Simulation summary

According to r2SCAN+rVV10, MnP-type MoAs has a volume of 16.1 Å3/atom.